With DFT (LDA), we obtain for trigonal Al₂NP (space group P3m1, #156) (+2% biaxial (0001) strain at constant perpendicular cell length) an E_strained − E_unstrained of 9.652 meV/atom and a ⟨σ∥⟩ (tension positive) of 5.058 GPa.

Experiment gives Ni (fcc, Fm-3m) a saturation moment per atom of 0.61 μB (298 K). Calculations on hexagonal Ni (space group P6₃/mmc, #194) (initial space group P63/mmc) with DFT (LDA) yield a net magnetization of 0.59 Bohr magnetons per atom.